Calculated properties

1. SrNi2Sn2O7 (I4/mmm): r2SCAN+U hole effective mass in the ab plane 1.3 m0
2. Br8Cu2HfTl (P-1): HSE calculated minimum direct band gap 0.95 eV, calculated E_gap with SO coupling 0.87 eV
3. BaMg2InSi (I4mm): r²SCAN plasma frequency ωp 3.66 eV, root mean square (RMS) electron velocity on the Fermi surface 6.90 ×10⁵ m/s, ρ0λ product 26.5 ×10⁻¹⁶ Ω m², ħω_p,min 2.32 eV, plasma frequency along the direction where it is highest 4.17 eV, product of bulk resistivity and mean free path (ρ0λ) along the optimal axis 20.9 ×10⁻¹⁶ Ω m²
4. Ni2Se6Ta9 (P-62m): r²SCAN ε′(633 nm) 4.7, imaginary relative permittivity (2nk) at 633 nm 14
5. Na2OsBr6 (P21/c): r2SCAN+rVV10 shifted to the HSE06 gap static refractive index n(0) 2.25, ion-clamped dielectric constant 5.06, refractive index n (λ = 589 nm) 2.21, Δn (long-wavelength limit) 0.042, birefringence Δn at 589 nm 0.399, E_onset (direct absorption, α = 1/μm) 1.55 eV
6. Co2CuGa3 (P4/mmm): r²SCAN ε′(633 nm) 0.15, imaginary relative permittivity (2nk) at 633 nm 17
7. NiPt3Si4Y2 (P-4m2): r²SCAN worst-axis ρ0λ 20.5 ×10⁻¹⁶ Ω m²
8. AsHfNiZr (P21/m): r²SCAN volume-normalized absorption cross section of a small nanosphere in water (400–700 nm) 14 μm²/μm³, volume-normalized absorption cross section of a small nanosphere in water (700–1350 nm) 6.7 μm²/μm³
9. Mg2NbPd3Sb3 (Cc): r²SCAN principal EFG component Vzz at the Nb site -1.55 ×10²¹ V/m², asymmetry parameter η of the Nb EFG tensor 0.33, magnitude of e²qQ/h at the Nb site 12.0 MHz, position of the highest-frequency peak in the niobium NQR spectrum 1.98 MHz
10. Cs2HfBr4Cl2 (C2/m): r2SCAN+rVV10 magnitude of e²qQ/h at the Hf site 898 MHz, position of the highest-frequency peak in the hafnium NQR spectrum 192 MHz, principal EFG component Vzz at the Br site 15.4 ×10²¹ V/m², asymmetry parameter η of the Br EFG tensor 0.23, magnitude of e²qQ/h at the Br site 115 MHz, position of the highest-frequency peak in the bromine NQR spectrum 58.1 MHz
11. TlAg2CeBr6 (R3): r2SCAN+U average QTAIM atomic volume of Tl 33.0 Å^3, average QTAIM atomic volume of Ag 20.8 Å^3, average QTAIM atomic volume of Ce 21.6 Å^3, average QTAIM atomic volume of Br 37.7 Å^3
12. Ru2TiY (P4/mmm): r²SCAN single-crystal elastic constant C11 305 GPa, single-crystal elastic constant C12 83.9 GPa, single-crystal elastic constant C13 101 GPa, single-crystal elastic constant C33 280 GPa, single-crystal elastic constant C44 52.5 GPa, single-crystal elastic constant C66 48.0 GPa